According to r²SCAN ΔSCF on r²SCAN+rVV10 geometries, a surface Ni atom (bonded to 6 Si, and to Hf of the adsorbate; 1.4 Å below the adsorbate-free surface's top heavy atom; one of 2 alike) beside intact adsorbed HfI4 on clean NiSi(010) (Pnma setting, b the shortest axis) (adsorbed at a surface density of 0.89 × 10¹⁴ per cm²) (remark: its lab check passed, but had no case like this; the thin slab distorts; the surface is metastable, as it has a lower form; partly dissociated, with a bond stretched by over 18%; at best metastable, as a reacted form is lower) has a Ni 2p3/2 BE shift from the substrate signal of -0.41 eV, a Ni 2p3/2 core-level shift excluding final-state screening, relative to the same line of the substrate of -0.32 eV and a Ni 2p3/2 final-state shift vs. the substrate line of -0.09 eV.